First-principles data

## hafnium zirconium aluminum nitride (HfZr5Al3N3) [Cm], in the HfZr5Ga3N3 lattice
GGA-PBEsol results
N(E) within ~0.4 eV of EF: 0.383 states/eV per atom

## Y3Ag2In intermetallic [P4/mmm]
HSE results
N(E) within ~0.4 eV of EF: 0.556 states/eV per atom

## VPd intermetallic [P2/m]
HSE results
remark: doubtful: the cells may differ in a second way, such as a distortion that only some of them made, so their differences needn't come from the stated change
N(E) within ~0.4 eV of EF: 0.657 states/eV per atom
frequency of the highest optical mode at Γ in the computed cell: 255.5 1/cm

## tungsten hafnium selenide (WHf3Se8) [P-6m2]
r2SCAN+rVV10 results
N(E) within ~0.4 eV of EF: 0.208 states/eV per atom

## cobalt ruthenium palladium silicide (Co3RuPd4Si4) [I-42m]
r2SCAN+rVV10 results
N(E) within ~0.4 eV of EF: 0.558 states/eV per atom
electron spin polarization in an energy window around EF: -57.14 %
max. atomic spin moment ms: 1.329 Bohr magnetons

## Ca2O2BrCl2 [C2/m]
HSE results
N(E) within ~0.4 eV of EF: 0.324 states/eV per atom
frequency of the highest optical mode at Γ in the computed cell: 1135 1/cm

## Zr3Hf3Ge2Si [P-62m]
GGA-PBEsol results
N(E) within ~0.4 eV of EF: 0.637 states/eV per atom
GH: 82.35 GPa
polycrystalline Young's modulus (Hill): 206.1 GPa
c11: 252.0 GPa
c12: 81.07 GPa
c13: 95.86 GPa

## A15 Nb3Bi
LDA (VWN) results
N(E) within ~0.4 eV of EF: 0.711 states/eV per atom

## SrCaNi2Ag2Si4 [C222]
r²SCAN results
N(E) within ~0.4 eV of EF: 0.512 states/eV per atom
frequency of the highest optical mode at Γ in the computed cell: 358.4 1/cm
E_mix (ref. CaNiAgSi2 and SrNiAgSi2, both I-4m2): 4.661 meV per atom

## Ir2AgAuSn8 intermetallic [I4/mmm]
r2SCAN-L results
N(E) within ~0.4 eV of EF: 0.439 states/eV per atom

## Ca4La4IrRu intermetallic [I4/mmm]
r²SCAN results
N(E) within ~0.4 eV of EF: 0.881 states/eV per atom
frequency of the highest optical mode at Γ in the computed cell: 209.2 1/cm

## CoV [Pm-3m]
WC results
N(E) within ~0.4 eV of EF: 1.185 states/eV per atom
electron spin polarization in an energy window around EF: 50.75 %
max. atomic spin moment ms: 1.228 Bohr magnetons

## CTi2 [P-3m1]
HSE results
N(E) within ~0.4 eV of EF: 0.511 states/eV per atom

## CrRh4CuGa2 intermetallic [P4/mmm]
HSE results
N(E) within ~0.4 eV of EF: 0.272 states/eV per atom
max. atomic spin moment ms: 3.043 Bohr magnetons

## ordered TiS1.25Te0.75 [P3m1], [11-20] axis strained uniaxially by +1.2%
r2SCAN+D3(BJ)-ATM results
N(E) within ~0.4 eV of EF: 0.470 states/eV per atom
strain energy: 0.842 meV per atom
uniaxial stress (+ tensile, − compressive): 1.122 GPa

## Ni3In2Sn [R32]
DFT-LDA results
N(E) within ~0.4 eV of EF: 0.512 states/eV per atom

## NiPtTe10 [C2/m]
DFT-LDA results
N(E) within ~0.4 eV of EF: 0.445 states/eV per atom

## Zr6CN5 [P4/mmm]
r2SCAN+rVV10 results
N(E) within ~0.4 eV of EF: 0.287 states/eV per atom

## Sc3RuPt2 intermetallic [C2/m]
r2SCAN+SOC results
remark: doubtful: the cells may differ in a second way, such as a distortion that only some of them made, so their differences needn't come from the stated change
N(E) within ~0.4 eV of EF: 0.481 states/eV per atom

## LaCoSi3 [Fmm2]
TASK results
N(E) within ~0.4 eV of EF: 0.315 states/eV per atom

## Ta6Zn2AlIn3 [I4mm]
OFR2 results
N(E) within ~0.4 eV of EF: 0.405 states/eV per atom

## GeAs [I4mm]
GGA-PBEsol results
N(E) within ~0.4 eV of EF: 0.276 states/eV per atom
frequency of the highest optical mode at Γ in the computed cell: 224.4 1/cm

## MnGa2 intermetallic [P6/mmm]
HISS results
N(E) within ~0.4 eV of EF: 0.288 states/eV per atom
frequency of the highest optical mode at Γ in the computed cell: 227.1 1/cm
max. atomic spin moment ms: 4.619 Bohr magnetons

## Sc10CuAu [I4/mmm]
GGA-PBEsol results
remark: doubtful: two programs disagree under PBEsol
N(E) within ~0.4 eV of EF: 1.569 states/eV per atom
max. atomic spin moment ms: 0.270 Bohr magnetons